Computed values

Compound  Symmetry  Theory  Remark  Enthalpy of mixing ΔH_mix from the P-421m end members Ag2CuNTe4 and Ag2AuNTe4 [meV per atom]
AuCuAg4N2Te8  P-4, #81  vdW-DF3-opt1  doubtful: the cell and its end members may not have kept one structure  -0.494